Computed values

RPBE on rescaled PBEsol geometries gives the step along [1-10] on the (110) surface of MoSi2 (C11b structure, unreconstructed, one layer high, from the vicinal (3 3 -2) surface with terraces 11.7 Å wide, lowest-energy edge termination in PBEsol at midway chemical potentials, whose least coordinated atom is Si with 5 neighbours, with 1 more Si atom per period than the crystal and its terraces would have) (remark: the same calculation in r2SCAN+rVV10 missed its lab check) a step formation energy per period at chemical potentials midway between the elemental limits of 177 meV, a step line energy at the midpoint of the chemical potential range bounded by the pure elements of 38.7 meV/Å, a step formation energy per period in the Mo-rich limit (μ_Mo of pure Mo) of 526 meV and a step formation energy per period in the Si-rich limit (μ_Si of pure Si) of -173 meV.
LDA on rescaled PBEsol geometries predicts that the surface step with line direction [011] on the (100) plane of cubic nickel (Ni) (No. 225) (vicinal model: unreconstructed (7 -1 1), single-height steps, terrace width = 8.6 Å) (remark: the same calculation in r2SCAN+rVV10 missed its lab check) has a step energy per repeat unit along the edge of 218 meV and an E$_{step}$ per unit length of 90.1 meV/Å.